DFT results

When the (001) surface of Cd2SiO4 (Fddd) (8.9 Å film) is calculated with MS-B86bl, the calculated smallest direct gap is 1.605 eV.
When the (001) tetragonal Fr5HF4 surface (I4/m) (9.2 Å thick layer) is calculated with HSE06, the calculated smallest direct gap is 3.226 eV.